First-principles data

Crystal	Symmetry	System	Theory	Calculated band gap [eV]
P2TeSe8	C2/m	-	HSE06+D3	0.87
WNbTa₂Se₈	#25	(010) in-plane biaxial strain of +3%	rev-vdW-DF2	0.00
Ta2Cr3	I4/mmm	-	WC	0.00
KMnCl3	Pm-3m	-3% biaxial strain in the (111) plane, other dimensions held	PBEsol+DMFT	4.54
Zr₂Al₂BaO₈	#147	-	hybrid DFT (HSE06)	5.82
VTiZrHfS₈	#10	lattice parameters set to HfZrTiSnS₈ values	r²SCAN+rVV10	0.00
Cs6O2ClBr	Cmmm	-	DFT (PBEsol)	0.70
TlHgKCl₆	#149	-	DFT (r2SCAN)	2.42
Sb4SSe5	C2/m	-3.6% biaxial strain in the (001) plane, other dimensions held	hybrid DFT (HSE06)	0.00
NiCs₂BrCl₅	#107	-	MS0	1.17
Ta₂SrBa₃O₉	#176	-	hybrid DFT (HSE06)	5.78
Zn₄CsP₂As	#123	-	hybrid DFT (HSE06)	1.02